{"formula": "Ba4OF6", "sg": "P42/nmc", "xc": "hybrid DFT (HSE06)", "computed least direct gap [eV]": 5.03, "computed band gap with spin-orbit coupling [eV]": 5.01}